DFT results

Formula, Space group, System, Theory, Remark, Result
BaSrHg4, "F-43m, #216", -, r²SCAN+rVV10, -, DOS near E_F (about ±0.4 eV) 0.664 states/eV per atom
Ba4SeTe3, "Pmmm, #47", "substitutional S on the Te site (site 2 of 2), 1 out of 12", PET-OMat-S (machine-learned potential), -, energy of substitution -0.4 eV
SrPtWO6 (11-20), "P312, #149", 10.5 Å thick film, SCAN+rVV10, "doubtful: a missing or small moment may come from starting with too little spin, or none", EA 5.6 eV
CsAgS3, "C2/c, #15", -, PBEsol+D3, -, theoretical energy band gap 1.2 eV